Calculated properties

With DFT (r2SCAN), we obtain for BaNi2Si (Pmmn) a reflectance at 450 nm of 44 %, a reflectance at 550 nm of 55 %, a reflectance at 633 nm of 54 % and a reflectance at 650 nm of 54 %.
With DFT (r2SCAN), we obtain for Hf3Ag2 (I4/mmm) a reflectance at 450 nm of 51 %, a reflectance at 550 nm of 54 %, a reflectance at 633 nm of 57 % and a reflectance at 650 nm of 56 %.
With r2SCAN+rVV10, we obtain for GeS (Amm2) a reflectance at 450 nm of 45 %, a reflectance at 550 nm of 42 %, a reflectance at 633 nm of 42 % and a reflectance at 650 nm of 41 %.
With DFT (r2SCAN), we obtain for Mg2Rh5SnP2 (P4/mbm) a reflectance at 450 nm of 47 %, a reflectance at 550 nm of 52 %, a reflectance at 633 nm of 53 % and a reflectance at 650 nm of 53 %.
With DFT (r2SCAN), we obtain for Pd4PtCu3 (Pmma) a reflectance at 450 nm of 61 %, a reflectance at 550 nm of 65 %, a reflectance at 633 nm of 67 % and a reflectance at 650 nm of 68 %.
Calculations on Ca2Mg2Pd15 (R-3m) with DFT (r2SCAN) yield a reflectance at 450 nm of 51 %, a reflectance at 550 nm of 58 %, a reflectance at 633 nm of 62 % and a reflectance at 650 nm of 62 %.
Calculations on LaZn2Al2 (I4/mmm) with DFT (r2SCAN) yield a reflectance at 450 nm of 59 %, a reflectance at 550 nm of 57 %, a reflectance at 633 nm of 55 % and a reflectance at 650 nm of 55 %.
Calculations on Sr2PtGa (R3m) with r2SCAN+rVV10 yield a reflectance at 450 nm of 51 %, a reflectance at 550 nm of 47 %, a reflectance at 633 nm of 59 % and a reflectance at 650 nm of 58 %.
With DFT (r2SCAN), we obtain for AuSn3P2 (I4/mmm) a reflectance at 450 nm of 74 %, a reflectance at 550 nm of 69 %, a reflectance at 633 nm of 73 % and a reflectance at 650 nm of 73 %.
With DFT (r2SCAN), we obtain for Mo4Fe3 (P6/mmm) a reflectance at 450 nm of 61 %, a reflectance at 550 nm of 64 %, a reflectance at 633 nm of 65 % and a reflectance at 650 nm of 66 %.
Calculations on La2YCu2Al7 (R-3m) with DFT (r2SCAN) yield a reflectance at 450 nm of 63 %, a reflectance at 550 nm of 63 %, a reflectance at 633 nm of 63 % and a reflectance at 650 nm of 63 %.
Calculations on Y2Pd3AgSi4 (P-4m2) with DFT (r2SCAN) yield a reflectance at 450 nm of 42 %, a reflectance at 550 nm of 50 %, a reflectance at 633 nm of 50 % and a reflectance at 650 nm of 50 %.
With r2SCAN+rVV10, we obtain for Au3Bi4 (C2/m) a reflectance at 450 nm of 78 %, a reflectance at 550 nm of 80 %, a reflectance at 633 nm of 78 % and a reflectance at 650 nm of 78 %.
With DFT (r2SCAN), we obtain for CaCu8As4 (I4/m) a reflectance at 450 nm of 45 %, a reflectance at 550 nm of 46 %, a reflectance at 633 nm of 44 % and a reflectance at 650 nm of 43 %.
With DFT (r2SCAN), we obtain for La3Zn2Sn (P-3m1) a reflectance at 450 nm of 55 %, a reflectance at 550 nm of 56 %, a reflectance at 633 nm of 56 % and a reflectance at 650 nm of 56 %.
Calculations on Y2P (R-3m) with r2SCAN+rVV10 yield a reflectance at 450 nm of 33 %, a reflectance at 550 nm of 26 %, a reflectance at 633 nm of 33 % and a reflectance at 650 nm of 37 %.